- potassium titanium sulfide (K5Ti2S6) in C2/c: r²SCAN+rVV10 shortest Ti–S bond length 2.24 angstrom, shortest K–S bond length 3.07 angstrom
- CsRb2Cu2Cl6 in C2/m: r²SCAN+rVV10 m(Cu) 0.34 Bohr magnetons